TASK gives a C vacancy with added 3 H near the interface of SiO2 on the polar faces of 4H-SiC (3.8 Å into the 4H-SiC from interface 1, the Si face, (0001), of 4H-SiC against SiO2) (remark: one site in one model; a metastable level in HSE06; the same calculation in HSE06 missed its lab check) a Fermi level above the 4H-SiC VBM at which charge states +3 and +2 have equal formation energy of 0.70 eV.